Simulation summary

Calculations on YNiZn (Pnma, No. 62) with r2SCAN meta-GGA yield a reflectance (450 nm) of 62 %, a reflectance (550 nm) of 56 %, a reflectance (633 nm) of 58 % and a reflectance (650 nm) of 58 %. Calculations on Ti₆TaNb₂ (Ibam, No. 72) with r2SCAN meta-GGA yield a formation energy of 0.07 eV per atom. Calculations on Ni₁₂ZnB₅ (Immm, No. 71) with r2SCAN meta-GGA yield an interband ε2 (3 eV) of 9.8 and an interband ε2 (5 eV) of 6.8. Calculations on LaTiPt₂Cu (I4̄m2, No. 119) with r2SCAN meta-GGA yield an interband ε2 (0.5 eV) of 87, an interband ε2 (0.75 eV) of 51, an interband ε2 (1 eV) of 31, an interband ε2 (1.25 eV) of 23, an interband ε2 (1.5 eV) of 20 and an interband ε2 (2 eV) of 18. With r2SCAN meta-GGA, we obtain for YRh₂Al₉ (I4₁/amd, No. 141) a permittivity at 633 nm (ε1) of -1.5 and a permittivity at 633 nm (ε2) of 31. Calculations on Cs₃Ag₂AcF₉ (P3̄m1, No. 164) with r2SCAN meta-GGA yield a mean Bader charge (Cs) of 0.92 e, a mean Bader charge (Ag) of 1.02 e, a mean Bader charge (Ac) of 2.42 e and a mean Bader charge (F) of -0.80 e. With r²SCAN+rVV10, we obtain for Ca₅GeBi₂ (Pnma, No. 62) a nearest neighbours (Ca–Ge) of 2.93 Å and a nearest neighbours (Ca–Bi) of 3.27 Å. Calculations on Zr₅Fe₆Al (Immm, No. 71) with r2SCAN meta-GGA yield a resistivity times mean free path along worst axis of 14.9 ×10⁻¹⁶ Ω m² and a spin polarisation of current of 19 %. With r²SCAN+rVV10, we obtain for Ag₂P₂O₅F₂ (C2/c, No. 15) an electron density of states mass of 0.49 m_e, an effective density of conduction states at 300 K of 8.7e+18 per cm³, a distance to the next conduction band of 3.02 eV, a hole mass of 5.4 m_e, a hole density of states mass of 7.2 m_e and an effective density of valence states at 300 K of 4.8e+20 per cm³. Calculations on Rb₃CeBr₆ (P2₁/c, No. 14) with HSE06 hybrid DFT yield a sizes of the largest moments within atomic spheres (Ce) of 0.99 μB. With r²SCAN+rVV10, we obtain for MgInPuCl₆ (P3̄1c, No. 163) a sizes of spin moments (with spin-orbit coupling, Pu) of 4.55 μB and a net spin moment (with spin-orbit coupling) of 4.86 μB per formula unit. Calculations on Zr₃GaP (Cmcm, No. 63) with r2SCAN meta-GGA yield a states at the Fermi level of 0.51 per eV per atom. With r²SCAN+rVV10, we obtain for Rb₃CaCe₂S₆ (C2/m, No. 12) an electrons per atom (filled shells, Rb 4p) of 6.0, a band centre from the Fermi level (filled shells, Rb 4p) of -11.13 eV, an electrons per atom (filled shells, Ce 5d) of 2.0, an electrons per atom (filled shells, Ce 4f) of 1.1, a band centre from the Fermi level (filled shells, Ce 4f) of -0.90 eV and an electrons per atom (filled shells, S 3p) of 4.9. Calculations on CaAlGe₂ (P3̄m1, No. 164) with r2SCAN meta-GGA yield a unscreened plasma energy of free electrons of 1.51 eV, a least unscreened plasma energy over polarisations of 1.22 eV, a lowest plasmon of 14.67 eV, a sunlight absorbed by an opaque piece of 57 %, a daylight through a 10 nm film of 24 % and a width of hyperbolic range of 0.00 eV. Calculations on ScNbH₄ (P4/mmm, No. 123) with r2SCAN meta-GGA yield a volume of 8.3 Å³ per atom. Calculations on VSbF₁₀ (P1̄, No. 2) with r²SCAN+rVV10 yield a bulk over shear modulus of 2.17, a longitudinal sound speed of 2.61 km/s, a transverse sound speed of 1.39 km/s, a mean sound speed of 1.56 km/s, a Debye temperature of 191 K and a minimum lattice thermal conductivity of 0.51 W/(m K). Calculations on GaSbTe3 (P21/m) with r²SCAN+rVV10 yield a shear modulus of 12.0 GPa, a Young's modulus of 30.6 GPa, a Poisson ratio of 0.27, a density of 5.74 g/cm³, a hydrostatic bulk modulus of 18.9 GPa and a universal anisotropy index of 2.6. Calculations on Mn₂RhCu (Pmm2, No. 25) with r2SCAN meta-GGA yield an electrons per atom (filled shells, Mn 3d) of 5.6, a band centre from the Fermi level (filled shells, Mn 3d) of -3.07 eV, an electrons per atom (filled shells, Rh 4d) of 8.5, a band centre from the Fermi level (filled shells, Rh 4d) of -2.40 eV, an electrons per atom (filled shells, Cu 3d) of 9.7 and a band centre from the Fermi level (filled shells, Cu 3d) of -2.94 eV. Calculations on ordered Rb₃As₀.₅P₀.₅ (P6̄m2, No. 187) with r²SCAN+rVV10 yield an energy above hull of 2 meV/atom, a cohesive energy of 1.81 eV/atom and a density of 3.17 g/cm³. Calculations on BaAu₂Si₂ (P4/nmm, No. 129) with r2SCAN meta-GGA yield a nearest neighbours (Au–Si) of 2.58 Å and a nearest neighbours (Ba–Si) of 3.44 Å. With r2SCAN meta-GGA, we obtain for CeReH₉ (P6₃/mmc, No. 194) a magnetisation of 0.24 T and a spin polarisation at Fermi level of 10 %. Calculations on CrPd₅Se (P4/mmm, No. 123) with r2SCAN meta-GGA yield a mean Bader basin volume (Cr) of 11.0 Å³, a mean Bader basin volume (Pd) of 16.8 Å³ and a mean Bader basin volume (Se) of 16.4 Å³. With r2SCAN meta-GGA, we obtain for PuNi (Cmcm, No. 63) a mean Bader basin volume (Pu) of 22.5 Å³ and a mean Bader basin volume (Ni) of 16.8 Å³. Calculations on VIr₂Zn₂ (Cmmm, No. 65) with r2SCAN meta-GGA yield a net magnetic moment of 0.00 μB per atom. With r2SCAN meta-GGA, we obtain for Pd₂AsTe (P6̄m2, No. 187) a width of hyperbolic range of 0.00 eV and a mean interband ε2 from 800 to 2500 nm of 53. Calculations on YVSeS₃ (P1̄, No. 2) with r²SCAN+rVV10 yield a gap slope with pressure of -97.4 meV/GPa, a computed gap slope with log volume of 1.87 eV, a computed least direct gap slope with log volume of 2.08 eV and a hydrostatic bulk modulus of 19.2 GPa. With r2SCAN meta-GGA, we obtain for Rb₄Hf₅O₁₂ (P3̄m1, No. 164) a nearest neighbours (Hf–O) of 1.96 Å and a nearest neighbours (Rb–O) of 2.77 Å. With r2SCAN meta-GGA, we obtain for BaSrZnIn (F-43m) a formation energy of -0.34 eV per atom. With r2SCAN meta-GGA, we obtain for Ca₂ZnGa (Amm2, No. 38) a nearest neighbours (Zn–Ga) of 2.66 Å, a nearest neighbours (Ca–Zn) of 3.08 Å and a nearest neighbours (Ca–Ga) of 3.13 Å. With r2SCAN meta-GGA, we obtain for Ba₂SrGa₂Si₂ (Immm, No. 71) an elastic constant (C11) of 102 GPa, an elastic constant (C12) of 13.1 GPa, an elastic constant (C13) of 17.9 GPa, an elastic constant (C22) of 70.7 GPa, an elastic constant (C23) of 21.5 GPa and an elastic constant (C33) of 65.6 GPa. Calculations on La₇Rh₄Pt (Cm, No. 8) with r2SCAN meta-GGA yield a mean Bader basin volume (La) of 25.3 Å³, a mean Bader basin volume (Rh) of 31.8 Å³ and a mean Bader basin volume (Pt) of 33.5 Å³. With r2SCAN meta-GGA, we obtain for LaMgPt2Ge2 (P-3m1) an absorption of a small sphere in water (400 to 700 nm) of 20 μm²/μm³ and an absorption of a small sphere in water (700 to 1350 nm) of 7.2 μm²/μm³.